DFT results

## rutile MgF2 in P42/mnm, +2% biaxial strain in the (110) plane
r2SCAN meta-GGA results
cell parameter a: 4.652 angstrom
cell parameter along the c axis: 3.107 angstrom
density ρ: 3.079 g cm⁻³
avg. NN distance rNN: 1.996 angstrom
minimum distance from F to its nearest neighbors: 1.973 angstrom
maximum first-shell F–neighbour separation r_max: 2.031 angstrom
measured: unstrained MgF2 (tetragonal, P42/mnm): a = 4.621 Å, density = 3.177 g/cm³ (single crystal, 298 K)

## PbMgSeTe in P2/m
r2SCAN meta-GGA results
cell parameter a: 7.381 angstrom
b: 4.267 angstrom
cell parameter along the c axis: 7.492 angstrom
density ρ: 6.524 g cm⁻³
avg. NN distance rNN: 2.962 angstrom
conventional-cell β: 109.1 degrees

## Au₃Ag₄Cu₂Sn₃ in P3m1
r2SCAN meta-GGA results
cell parameter a: 3.102 angstrom
cell parameter along the c axis: 26.77 angstrom
density ρ: 11.21 g cm⁻³
avg. NN distance rNN: 2.794 angstrom

## GaAl₂BP₄ in Imm2
r2SCAN meta-GGA results
cell parameter a: 3.808 angstrom
b: 12.43 angstrom
cell parameter along the c axis: 6.221 angstrom
density ρ: 2.915 g cm⁻³
avg. NN distance rNN: 2.148 angstrom

## Mg4Zn4S7Se in P3m1
HSE06 hybrid DFT results
cell parameter a: 3.941 angstrom
cell parameter along the c axis: 25.83 angstrom
density ρ: 3.165 g cm⁻³
avg. NN distance rNN: 2.388 angstrom
minimum distance from Se to its nearest neighbors: 2.498 angstrom
maximum first-shell Se–neighbour separation r_max: 2.569 angstrom

## ScGe2 in Cmcm, -1.6% biaxial strain in the (001) plane
r2SCAN meta-GGA results
cell parameter a: 3.799 angstrom
b: 14.84 angstrom
cell parameter along the c axis: 3.824 angstrom
density ρ: 5.862 g cm⁻³
avg. NN distance rNN: 2.673 angstrom
minimum distance from Sc to its nearest neighbors: 2.780 angstrom

## SrPdNiGa5 in Imm2
r2SCAN meta-GGA results
cell parameter a: 4.055 angstrom
b: 7.131 angstrom
cell parameter along the c axis: 9.955 angstrom
density ρ: 6.937 g cm⁻³
avg. NN distance rNN: 2.507 angstrom

## FeCoPtNi in P2/m
GGA-PBEsol results
cell parameter a: 4.346 angstrom
b: 2.632 angstrom
cell parameter along the c axis: 4.404 angstrom
density ρ: 12.76 g cm⁻³
avg. NN distance rNN: 2.540 angstrom
conventional-cell β: 107.8 degrees